Calculated properties

DFT (r2SCAN) gives the recoil ejection of O from the surface of O-modified Ru(0001) (11.9 O nm⁻² added to the bare surface) (outermost surface O, 3-fold coordinated to Ru, kicked straight out along the normal, lateral cell area 0.76 nm², 0 K) a ⟨d(O-Ru)⟩ to the surface before the kick of 1.98 Å, a pre-kick Bader charge of the kicked O of -0.74 e and a mean Bader charge on the bonded Ru neighbors before the kick of 0.55 e.